DFT results

## VCoRuSi [P4/nmm], (201) surface
DFT-r2SCAN results
work function Φ: 4.76 eV

## triclinic CdPbAs8 [#2], (10-1) surface
r2SCAN+rVV10 results
work function Φ: 4.85 eV

## GaSnSb [P63mc], (10-10) surface
r2SCAN+rVV10 results
work function Φ: 4.39 eV

## cubic PdIn [#198], (110) surface
DFT-PBEsol results
work function Φ: 4.39 eV

## monoclinic Zr4PtSi4 [#12], (10-1) surface
DFT-r2SCAN results
work function Φ: 3.50 eV

## tetragonal MnPdZn [#123], (103) surface
DFT-r2SCAN results
work function Φ: 4.56 eV

## tetragonal NiPd2Cd [#123], (111) surface
DFT-PBEsol results
work function Φ: 4.84 eV

## Zr2Rh3Si4 [Cmce], (001) surface
DFT-r2SCAN results
work function Φ: 4.21 eV

## tetragonal Au2ZnGa3 [#129], (102) surface
DFT-r2SCAN results
work function Φ: 4.37 eV

## LuMnSi [Pnma], (201) surface
DFT-r2SCAN results
work function Φ: 3.69 eV

## trigonal Ta2NbCo9 [#164], (0001) surface
DFT-r2SCAN results
work function Φ: 4.98 eV

## tetragonal MnFe3PtB4 [#105], (110) surface
DFT-r2SCAN results
work function Φ: 4.90 eV

## NbWMn4 [P63mc], (10-10) surface
DFT-r2SCAN results
work function Φ: 4.06 eV

## rhombohedral Sr3N2 [#167], (0001) surface
DFT-r2SCAN results
work function Φ: 2.51 eV

## hexagonal ZrNb2N2 [#194], (20-21) surface
DFT-PBEsol results
work function Φ: 3.66 eV

## cubic PaRu3B [#221], (310) surface
DFT-r2SCAN results
work function Φ: 4.12 eV